First-principles data

P-31m BaSb2O6(10-11) on R-3c LaAlO3(11-20)
functional: r2SCAN+rVV10
work of separation (WoS): 1.38 J/m²
shortest film–substrate distance: 1.85 Å
dipole potential step across the interface: 0.200 eV

stannite Cu<sub>2</sub>CdSnTe<sub>4</sub>(001) on top of zinc-blende ZnTe(110), coincidence cell 2
functional: r2SCAN+rVV10
work of separation (WoS): 0.242 J/m²
shortest film–substrate distance: 2.71 Å
dipole potential step across the interface: 0.553 eV

Pm-3m HoRh(100) on Imma SiB3(010)
functional: r2SCAN+rVV10
remark: this method failed a lab check: work of separation
work of separation (WoS): 3.92 J/m²

tetragonal ZrO<sub>2</sub>(100) on top of trigonal CaZn<sub>2</sub>P<sub>2</sub>(0001)
functional: r2SCAN+rVV10
work of separation (WoS): 1.23 J/m²
shortest film–substrate distance: 2.04 Å
dipole potential step across the interface: -1.26 eV